Calculated properties

Q: What does SevenNet-0 (machine-learned potential) give for neutral interstitial S (Sᵢ) in Sn₆S₃SeTe₂ in #2 (24-atom supercell, referenced to the pure elements)?
A: The formation energy is 0.9 eV.

Task: estimate the PET-OMat-S (machine-learned potential) result for a neutral N antisite on the C site (NC) in TiW₂CN₂ in #187 (24-atom supercell, referenced to the pure elements).
Answer: formation energy -0.1 eV

Q: What does GGA-PBE give for the neutral Ni vacancy (VNi) in CoNi₂S₄ in #141 (28-atom supercell, referenced to the pure elements)?
A: The formation energy is 2.1 eV.

Task: estimate the PBE+D3(BJ) result for a neutral Zr antisite on the Sn site (ZrSn) in ZrSnS₂Se₂ in #156 (24-atom supercell, referenced to the pure elements).
Answer: formation energy -2.6 eV

Task: estimate the r2SCAN meta-GGA result for the neutral As vacancy (VAs) (next to 2 Ga and 2 In) in ordered In₀.₂₅Ga₀.₅Al₀.₂₅As in #115 (64-atom supercell, referenced to the pure elements).
Answer: formation energy 2.9 eV

Q: What does DFT-LDA give for a neutral Zr antisite on the Ti site (ZrTi) in HfZrTiN₃ in #156 (24-atom supercell, referenced to the pure elements) (remark: doubtful: it includes the strain energy of another functional's geometry)?
A: The formation energy is 0.0 eV.

Task: estimate the PET-OMat-S (machine-learned potential) result for the neutral Al vacancy (VAl) (next to 8 Al, 1 Nb and 3 Ta) in ordered Ta₀.₅Nb₀.₅Al₃ in #12 (24-atom supercell, referenced to the pure elements).
Answer: formation energy 2.2 eV

Task: estimate the GGA-PBE result for neutral Li in an interstitial position (Liᵢ) in ordered Al₀.₂₅Ga₀.₇₅Sb in #215 (32-atom supercell, referenced to the pure elements) (remark: doubtful).
Answer: formation energy 0.0 eV

Q: What does GGA-PBEsol give for a neutral Mg antisite on the Hg site (MgHg) in Mg₂HgSeTe₂ in #119 (+2.4% biaxial strain in the (001) plane of the ordered structure, 30-atom supercell, referenced to the pure elements)?
A: The formation energy is -1.4 eV.

Q: What does LAK give for a neutral Ge antisite on the Sn site (GeSn) in ordered Sn₀.₅Si₀.₂₅Ge₀.₂₅O₂ in #71 (24-atom supercell, referenced to the pure elements) (remark: doubtful: it includes the strain energy of another functional's geometry)?
A: The formation energy is 0.5 eV.

Task: estimate the DFT-LDA result for a neutral Ti antisite on the Pt site (TiPt) in Ti₂PtNiSi₂ in #26 (24-atom supercell, referenced to the pure elements) (remark: doubtful: it includes the strain energy of another functional's geometry).
Answer: formation energy 1.7 eV

Q: What does GGA-PBEsol give for a neutral Mo-on-Si antisite in beta-MoSi2 in P6222 (27-atom cell, Mo-rich)?
A: The formation energy is 2.2 eV.

Task: estimate the GGA-PBE result for a neutral O vacancy (site 1 of 4) in HfZrO4 in Pc (24-atom cell, from the pure elements).
Answer: formation energy 6.1 eV

Q: What does PET-OMat-S (machine-learned potential) give for the neutral S vacancy (VS) in ordered Hg₀.₅Zn₀.₅S₀.₅Se₀.₅ in #160 (28-atom supercell, referenced to the pure elements)?
A: The formation energy is 1.2 eV.

Q: What does PET-OMAD-S (machine-learned potential) give for neutral C in an interstitial position (Cᵢ) in NbMoRu₆ in #123 (+2% biaxial (001) strain, 32-atom supercell, elemental reference states)?
A: The formation energy is -0.9 eV.

Task: estimate the GGA-PBE result for a neutral Si vacancy (6-fold site) in SnSi3O8 in Immm (36-atom cell, from the pure elements).
Answer: formation energy 13.0 eV

In the lab, Al (Fm-3m) shows a vacancy formation energy of 65 kJ/mol.
Task: estimate the PW91 result for a neutral vacancy (VAl) in hexagonal close-packed Al (72-atom supercell, referenced to the pure elements) (remark: doubtful: it includes the strain energy of another functional's geometry).
Answer: formation energy 0.4 eV

Task: estimate the rVV10 result for neutral interstitial C (Cᵢ) in rhombohedral graphite (C) in #166 (32-atom supercell, referenced to the pure elements) (remark: doubtful: it includes the strain energy of another functional's geometry).
Answer: formation energy 7.3 eV

Q: What does GGA-PBEsol give for the neutral O vacancy (Vac_O) (next to 2 Ti and 1 V) in TiVO₄ in #113 (24-atom supercell, referenced to the pure elements)?
A: The formation energy is 3.9 eV.

Task: estimate the PET-OMat-S (machine-learned potential) result for neutral Cu in an interstitial position (Cuᵢ) in HfSSe in #156 (27-atom supercell, referenced to the pure elements) (remark: doubtful: it includes the strain energy of another functional's geometry).
Answer: formation energy 0.5 eV

Q: What does WC give for neutral H in an interstitial position (Hᵢ) in Mg₃Cd₃S₅Se in #156 (36-atom supercell, referenced to the pure elements) (remark: doubtful: it includes the strain energy of another functional's geometry)?
A: The formation energy is 1.4 eV.

Task: estimate the DFT-LDA result for the neutral W vacancy (VW) in 2H-WSe₂ (24-atom simulation cell, W-rich chemical potentials) (remark: doubtful: it includes the strain energy of another functional's geometry).
Answer: formation energy 5.0 eV

Q: What does MACE-MPA-0 (machine-learned potential) give for the neutral Cu vacancy (VCu) (site 1 of 3) in ordered Sr₀.₅Ca₀.₅Cu₅ in #191 (36-atom supercell, referenced to the pure elements)?
A: The formation energy is 0.7 eV.

Task: estimate the GGA-PBE result for the neutral F vacancy (VF) (4-fold site) in Ba₂Zr₂N₃F₃ in #115 (30-atom supercell, referenced to the pure elements).
Answer: formation energy 5.9 eV